DFT results

With PBEsol, we obtain for HgCd₂S₂Se [#119] a G_VRH of 16.19 GPa, a VRH Young's modulus of 44.42 GPa, a c11 of 86.02 GPa, a c12 of 36.45 GPa and a c13 of 51.60 GPa.
With PET-OMAD-S+D3(BJ) (machine-learned potential), we obtain for Li₂MgZrSe₄ [#10] a G_VRH of 33.21 GPa, a VRH Young's modulus of 82.12 GPa, a ν (Hill average) of 0.236, a longitudinal wave speed cL in a polycrystal of 4.434 km/s, a polycrystalline transverse sound velocity of 2.606 km/s and a Debye characteristic temperature from elastic data of 322.9 K.
With MACE-MPA-0 (machine-learned potential), we obtain for In₄Al₃P₂Sb₅ [#160] a G_VRH of 19.67 GPa, a VRH Young's modulus of 51.92 GPa, a c11 of 78.01 GPa, a c12 of 33.84 GPa, a c13 of 30.09 GPa and a c33 of 88.21 GPa.
Calculations on Li₂BaSiO₄ [#121] with PBEsol yield a G_VRH of 36.58 GPa, a VRH Young's modulus of 96.62 GPa, a c11 of 143.8 GPa, a c12 of 76.32 GPa and a c13 of 59.90 GPa.
With PET-MAD-S 1.6+D3(BJ) (machine-learned potential), we obtain for KCsLiVTe₄ [#82] a G_VRH of 6.41 GPa, a VRH Young's modulus of 16.96 GPa, a c11 of 33.71 GPa, a c12 of 11.26 GPa, a c13 of 8.77 GPa and a c33 of 21.89 GPa.
With PET-OMat-S (machine-learned potential), we obtain for Sr₃La₃AlGa₂Si₃ [#5] a G_VRH of 26.88 GPa, a VRH Young's modulus of 67.47 GPa, a ν (Hill average) of 0.255, a longitudinal wave speed cL in a polycrystal of 4.239 km/s, a polycrystalline transverse sound velocity of 2.431 km/s and a Debye characteristic temperature from elastic data of 263.8 K.
With MACE-MPA-0+D3(BJ) (machine-learned potential), we obtain for Ba₃In₂As₂P₂ [#5] a G_VRH of 22.01 GPa, a VRH Young's modulus of 56.56 GPa, a largest normal-mode wavenumber at the simulation cell's Brillouin-zone center of 294.8 cm⁻¹, an energy relative to the composition-weighted average of Ba₃In₂P₄ and Ba₃In₂As₄ in their C2/c forms of 1.426 meV per atom, a ν (Hill average) of 0.285 and a longitudinal wave speed cL in a polycrystal of 3.768 km/s.
Calculations on Ga2Te3 [Imm2] with r2SCAN yield a G_VRH of 17.05 GPa, a VRH Young's modulus of 41.94 GPa, a ν (Hill average) of 0.230, a longitudinal wave speed cL in a polycrystal of 3.005 km/s and a polycrystalline transverse sound velocity of 1.780 km/s.
With PET-OMat-S (machine-learned potential), we obtain for ScTiInAl [#139] a G_VRH of 43.09 GPa, a VRH Young's modulus of 109.3 GPa, a c11 of 126.5 GPa, a c12 of 50.59 GPa, a c13 of 63.06 GPa and a c33 of 102.3 GPa.
With r2SCAN, we obtain for BaCuSb [P-6m2] a G_VRH of 31.48 GPa, a VRH Young's modulus of 77.75 GPa, a c11 of 103.8 GPa, a c12 of 32.99 GPa, a c13 of 22.34 GPa and a c33 of 81.87 GPa.
Calculations on NiB [Cmcm] with PET-OMAD-S (machine-learned potential) yield a G_VRH of 111.6 GPa, a VRH Young's modulus of 294.3 GPa, a ν (Hill average) of 0.319, a longitudinal wave speed cL in a polycrystal of 7.555 km/s, a polycrystalline transverse sound velocity of 3.895 km/s and a Debye characteristic temperature from elastic data of 653.4 K.
Calculations on Ca₂HgNBi [#123] with PET-OMAD-S (machine-learned potential) yield a G_VRH of 27.72 GPa, a VRH Young's modulus of 72.15 GPa, a c11 of 104.8 GPa, a c12 of 21.29 GPa, a c13 of 54.17 GPa and a c33 of 77.28 GPa.
Calculations on ordered Cd₀.₄Mg₀.₄Zn₀.₂Se [#160] with PET-MAD-S 1.6 (machine-learned potential) yield a G_VRH of 18.53 GPa, a VRH Young's modulus of 49.44 GPa, a c11 of 77.20 GPa, a c12 of 36.47 GPa, a c13 of 32.32 GPa and a c33 of 90.75 GPa.
With PET-OMat-S (machine-learned potential), we obtain for Mg₃HfZr₂Ni₆ [#71] a G_VRH of 49.11 GPa, a VRH Young's modulus of 129.8 GPa, a largest normal-mode wavenumber at the simulation cell's Brillouin-zone center of 295.6 cm⁻¹, an energy relative to the composition-weighted average of MgZrNi₂ and MgHfNi₂ in their Fm-3m forms of 0.212 meV per atom, a ν (Hill average) of 0.321 and a longitudinal wave speed cL in a polycrystal of 5.086 km/s.
With MACE-MPA-0 (machine-learned potential), we obtain for ordered AlAs₀.₆P₀.₄ [#160] a G_VRH of 37.92 GPa, a VRH Young's modulus of 99.61 GPa, a c11 of 148.2 GPa, a c12 of 63.53 GPa, a c13 of 54.58 GPa and a c33 of 158.4 GPa.
Calculations on Sc₂AuIn [#123] with PET-MAD-S 1.6 (machine-learned potential) yield a G_VRH of 31.25 GPa, a VRH Young's modulus of 82.38 GPa, a c11 of 105.5 GPa, a c12 of 52.55 GPa, a c13 of 67.30 GPa and a c33 of 94.98 GPa.
Calculations on TiNbGe [P-62m] with PET-OMAD-S (machine-learned potential) yield a G_VRH of 71.33 GPa, a VRH Young's modulus of 185.1 GPa, a c11 of 255.1 GPa, a c12 of 102.6 GPa, a c13 of 114.6 GPa and a c33 of 203.3 GPa.
With MACE-MPA-0 (machine-learned potential), we obtain for In4Al2N3Sb3 [P3m1] a G_VRH of 11.92 GPa, a VRH Young's modulus of 33.31 GPa, a c11 of 65.30 GPa, a c12 of 36.34 GPa, a c13 of 52.90 GPa and a c33 of 95.58 GPa.
Calculations on Mg₂VO₃ [#12] with CHGNet 0.3.0 (machine-learned potential) (remark: doubtful) yield a G_VRH of 55.72 GPa, a VRH Young's modulus of 135.5 GPa, a ν (Hill average) of 0.216, a longitudinal wave speed cL in a polycrystal of 6.136 km/s, a polycrystalline transverse sound velocity of 3.692 km/s and a Debye characteristic temperature from elastic data of 564.5 K.
Calculations on Ba2SrNSb [P4/mmm] with AM05 yield a G_VRH of 29.75 GPa, a VRH Young's modulus of 72.07 GPa, a c11 of 79.16 GPa, a c12 of 21.09 GPa, a c13 of 21.36 GPa and a c33 of 88.82 GPa.
Calculations on BaMgGeSe4 [P4/nbm] with PET-OMAD-S+D3(BJ) (machine-learned potential) yield a G_VRH of 9.29 GPa, a VRH Young's modulus of 25.05 GPa, a c11 of 48.63 GPa, a c12 of 15.48 GPa, a c13 of 15.40 GPa and a c33 of 59.33 GPa.
With PET-MAD-S 1.6 (machine-learned potential), we obtain for ordered LaCl₁.₅I₁.₅ [#174] a G_VRH of 16.07 GPa, a VRH Young's modulus of 41.15 GPa, a c11 of 45.73 GPa, a c12 of 15.33 GPa, a c13 of 27.64 GPa and a c33 of 57.92 GPa.
Calculations on CuAgBr₂Cl₂ [#5] with r2SCAN+D3(BJ) (remark: not the ground state; doubtful) yield a G_VRH of 8.32 GPa, a VRH Young's modulus of 21.71 GPa, a largest normal-mode wavenumber at the simulation cell's Brillouin-zone center of 289.7 cm⁻¹, an energy relative to the composition-weighted average of AgBrCl and CuBrCl in their P2/m forms of -4.998 meV per atom, a ν (Hill average) of 0.305 and a longitudinal wave speed cL in a polycrystal of 2.575 km/s.
With PBEsol, we obtain for ordered In₀.₅Ga₀.₂₅Al₀.₂₅P [#115] a G_VRH of 39.26 GPa, a VRH Young's modulus of 100.4 GPa, a c11 of 136.3 GPa, a c12 of 32.64 GPa and a c13 of 58.14 GPa.
With SevenNet-l3i5 (machine-learned potential), we obtain for SrPbCdO₂Br₂ [#8] a G_VRH of 13.95 GPa, a VRH Young's modulus of 36.64 GPa, a ν (Hill average) of 0.313, a longitudinal wave speed cL in a polycrystal of 2.958 km/s, a polycrystalline transverse sound velocity of 1.543 km/s and a Debye characteristic temperature from elastic data of 177.6 K.
With HSE06, we obtain for NbCoRuSi2 [I-4m2] a G_VRH of 103.7 GPa, a VRH Young's modulus of 270.0 GPa, a c11 of 359.1 GPa, a c12 of 156.6 GPa, a c13 of 157.5 GPa and a c33 of 388.5 GPa.
With HSE06, we obtain for Mn2GeSe4 [Cmmm] (remark: not the ground state) a G_VRH of 31.43 GPa, a VRH Young's modulus of 78.32 GPa, a largest on-site spin moment of 4.535 μ_B, a ν (Hill average) of 0.246, a longitudinal wave speed cL in a polycrystal of 4.204 km/s and a polycrystalline transverse sound velocity of 2.440 km/s.
With PET-OMat-S (machine-learned potential), we obtain for LaCo₂In₂B [#123] a G_VRH of 55.55 GPa, a VRH Young's modulus of 140.7 GPa, a c11 of 187.7 GPa, a c12 of 47.40 GPa, a c13 of 73.06 GPa and a c33 of 142.5 GPa.
With SevenNet-l3i5 (machine-learned potential), we obtain for YInOSe₂ [#129] a G_VRH of 21.58 GPa, a VRH Young's modulus of 58.44 GPa, a ν (Hill average) of 0.354, a longitudinal wave speed cL in a polycrystal of 4.066 km/s, a polycrystalline transverse sound velocity of 1.933 km/s and a Debye characteristic temperature from elastic data of 232.0 K.
Calculations on CaSbN [P21/m] with PET-OMAD-S (machine-learned potential) yield a G_VRH of 26.88 GPa, a VRH Young's modulus of 69.04 GPa, a ν (Hill average) of 0.284, a longitudinal wave speed cL in a polycrystal of 4.293 km/s, a polycrystalline transverse sound velocity of 2.357 km/s and a Debye characteristic temperature from elastic data of 287.6 K.
With SevenNet-0+D3(BJ) (machine-learned potential), we obtain for ordered Sr₀.₅Ca₀.₅TiF₅ [#5] a G_VRH of 22.05 GPa, a VRH Young's modulus of 59.31 GPa, a largest normal-mode wavenumber at the simulation cell's Brillouin-zone center of 558.8 cm⁻¹, an energy relative to the composition-weighted average of CaTiF₅ and SrTiF₅ in their C2/c forms of 0.411 meV per atom, a ν (Hill average) of 0.344 and a longitudinal wave speed cL in a polycrystal of 5.473 km/s.
With PET-OMat-S (machine-learned potential), we obtain for Mg₂ZnAl [#194] a G_VRH of 16.79 GPa, a VRH Young's modulus of 45.21 GPa, a c11 of 78.16 GPa, a c12 of 54.37 GPa, a c13 of 27.80 GPa and a c33 of 71.15 GPa.